Simulation summary

1. single palladium adatom on the palladium-terminated (112̄0) face of Fe₂P-structured Pd₂Si, bulk-terminated, minimum-surface-energy termination: DFT-PBEsol (remark: the same calculation in r2SCAN missed its lab check on pure metals' adatoms; a lower path may exist; this ideal face wouldn't be stable in equilibrium; the crystal distorts easily, so it may depend on the cell) migration energy barrier transverse to [001] 1.34 eV